| formula | space group | system | functional | remark | result |
|---|---|---|---|---|---|
| gaseous AlCl3(NHMe2) | - | name: trichloro(dimethylamine)aluminium | ωB97M-V without VV10//ωB97X-D3(BJ) | - | electric dipole moment 6.52 D |
| cubic copper | Fm3̄m, No. 225 | (111) cleavage with Si replacing Cu atoms at the fracture plane, 4.52 Si per nm² or 1 per 4 primitive cells of the plane, neutral cell, cut between atomic planes 2.06 Å apart | PBEsol on rescaled r2SCAN geometries | the same calculation in r2SCAN missed its lab check | change in relaxed cleavage energy per silicon atom (energy of segregation from the crystal to the cleaved surface, negative means embrittlement) -0.42 eV; relative change in relaxed work of separation with respect to the pure crystal -9.4 % |
| F-modified monoclinic HfO₂(001) carrying 7.6 bridging F per nm², after each of 5.7 O per nm² was replaced by 2 F | - | 1.05 nm² cell | r2SCAN+rVV10 | the starting surface has a lower form | ⟨q_Bader⟩ before modification, surface Hf sites taking up 2 added F 2.75 e; final-state mean Bader charge of surface hafnium bonded to 2 added F 2.82 e; initial average length of the back bonds to fluorine and oxygen left intact by the modification, for surface hafnium that binds 2 of the introduced fluorine atoms 2.153 Å; mean interatomic distance along the retained back-bonds between surface Hf bound to 2 newly introduced F and its F and O neighbours, following modification 2.135 Å |
| fluorine-decorated oxygen vacancy close to the a-Al₂O₃/bixbyite-In₂O₃(001) interface | - | 7.3 Å into the bixbyite In2O3 from interface 1 | r²SCAN | one site in one model; not checked against measurements | dissociation energy for release of a free F atom, defect charge q = +1 in both initial and final states 6.05 eV; Eb(F) (isolated-atom reference, EF = EV of bixbyite In₂O₃, positive if bound) 4.16 eV; binding energy relative to an isolated F atom with the Fermi level at midgap of bixbyite In₂O₃ (positive = bound) 4.99 eV; fluorine binding energy referenced to the isolated atom in the n-type limit (Fermi energy at the CBM of bixbyite In₂O₃, positive if favorable) 5.82 eV |
| layered hexagonal phase of GaN containing zinc at 12.5% and silicon at 12.5% of the cation sites, constrained to stay flat | - | stress-free, one quasi-random Ga36Zn6Si6N48 cell | HSE06 on r2SCAN+rVV10 geometries | not checked against measurements | energy relative to the wurtzite phase 465.5 meV per formula unit |
| zinc-blende indium phosphide | - | vanadium replacing In, neutral, 2 unpaired electrons | PBEsol (partly with r2SCAN force constants) + T-matrix | not checked against measurements; leaves out scattering by the defect's spin or reorientation | frequency of resonant phonon scattering 2.8 THz |
| Si0.5Ge0.5(100)-(2×1), with one H on each dimer atom | - | etch step (*Ge)(*GeH)(*Si)Si(OH) + H2O(g) + H2O(g) → (*Ge)(*GeH)Si(OH)2 + *SiH + H2O(g) (H2O breaking the Si-Si back bond, with a second H2O as the proton's relay), at the Si that starts bonded to O at 1.66, Si at 2.36, Ge at 2.41 and Ge at 2.47 Å, whose 2.36 Å bond breaks, 1.22 nm² cell | r2SCAN+rVV10 | its k-points omit Γ, so the gap may be too wide; one random arrangement of the alloy | pre-reaction highest occupied energy level of the slab with respect to vacuum -4.92 eV; E_LUMO − E_vac of the slab before reaction -3.29 eV; E_HOMO − E_vac of the slab (after the step, any gaseous product desorbed) -4.94 eV |
| gaseous SiH3(OCH2CF3) | - | name: (2,2,2-trifluoroethoxy)silane | binary-encounter-Bethe (BEB) theory on Hartree-Fock orbitals with an ωB97M-V threshold | not checked against measurements | σ_max (total electron-impact ionization) 11.1 Å²; electron energy at the peak of the ionisation cross section 97 eV |
| RuAl | Pm-3m | Zn on Al's site, rich limits set by the pure elements or spontaneous vacancies, ignoring other compounds | optB86b-vdW on r2SCAN geometries | not checked against measurements | E_sol(Zn), Ru-rich, μ_Zn = E_bulk(Zn) 0.37 eV; E_sol(Zn), Al-rich, μ_Zn = E_bulk(Zn) 1.63 eV |
| hydroxylated ZrO₂(1̄11) in the monoclinic phase, with 4.5 bridging OH/nm² | - | tricarbonyl(trimethylenemethane)ruthenium adsorbed on a full inhibitor layer of acetic acid (bound by AcOH + OH* → C2H3O2* + H2O; 4.5 per nm²), 1.33 nm² cell | HSE06-D3(BJ)//r2SCAN+rVV10 | not checked against measurements | molecular adsorption energy, E(surface + molecule) − E(surface) − E(molecule) -0.77 eV |
| Y-substituted wurtzite Al₀.₇₅Sc₀.₂₅N (8.33% cation-site substitution) | - | (0001) film at +3% biaxial strain, one quasi-random Al32Sc12Y4N48 cell | r2SCAN+rVV10 | - | ECN(Al) 3.9; mean bond distance of Al to its bonded neighbours 1.931 Å; ECN(Y) 4.3; mean bond distance of Y to its bonded neighbours 2.242 Å; ECN(Sc) 4.1; mean bond distance of Sc to its bonded neighbours 2.119 Å |
| low-density a-InGaZnO₄ (ρ = 5.24 g/cm³) | - | Ga atom (bonded to 4 O at 1.81 to 1.86 Å) (the lower in coupling of 2 such), defect-free, quenched sample 8 | HSE06 on r2SCAN geometries | such values missed their lab check; a learned potential made the glass | quadrupole interaction constant C_Q of the ⁷¹Ga nucleus -7.3 MHz |